First-principles data

compound & symmetry & method & result \\
\hline
TiTa$_{2}$NbB$_{4}$ & Pmm2 & DFT (r2SCAN) & mean Bader charge (Ti) 1.40 e; mean Bader charge (Ta) 1.06 e; mean Bader charge (Nb) 1.09 e; mean Bader charge (B) -1.15 e \\
Li2MgRuO4 & P2/m & DFT (r2SCAN) & mean Bader charge (Li) 0.91 e; mean Bader charge (Mg) 1.75 e; mean Bader charge (Ru) 1.76 e; mean Bader charge (O) -1.33 e \\
Ti$_{5}$RhPt$_{2}$ & P-4m2 & DFT (r2SCAN) & mean Bader charge (Ti) 1.14 e; mean Bader charge (Rh) -1.20 e; mean Bader charge (Pt) -2.26 e \\
Sr$_{3}$Ga$_{2}$Ge$_{2}$ & Immm & DFT (r2SCAN) & mean Bader charge (Sr) 1.33 e; mean Bader charge (Ga) -0.53 e; mean Bader charge (Ge) -1.47 e \\